DFT results

compound & case & method & remark & harmonic frequency [cm⁻¹] \\
\hline
(101) surface of α-cristobalite SiO$_2$ with 4.9 Q³ silanols/nm² & band of the wag of NH2 bonded to Mo (one mode per cell) at the reacting site after the step O-MoOCl3* + NH3 → O-MoOCl2(NH2)* + HCl (earlier: MoOCl4 binds at O-H and loses Cl as HCl), 1.6 nm² cell & rev-vdW-DF2 & such values missed their lab check in r2SCAN+rVV10; the product may have lower forms & 825 \\
Si(100)-(2×1), with one H on each dimer atom & band of the C-N stretch of N bonded to C and Mo (mixed with the rock of CH3 bonded to C; skeletal bend at C bonded to three C and N; the 2nd highest in wavenumber of 3 such; one mode per cell) at the reacting site after the step Si-H* + Mo(NtBu)2(NMe2)2 → Si-Mo(NtBu)2(NMe2)* + HNMe2, 1.2 nm² cell & rev-vdW-DF2 & the product may have lower forms & 1178 \\
β-Si3N4(0001) with 6.0 NH2 and 6.0 NH per nm² & band of the symmetric Si-N stretch of NH bonded to two Si (mixed with the motion of the slab's own bonds; one mode per cell) at the reacting site after the step N-H* + SiCl4 → N-SiCl3* + HCl, 1.5 nm² cell & GGA-PBEsol & such values missed their lab check in r2SCAN+rVV10; the product may have lower forms; less sure, as it couples to atoms that were held & 782 \\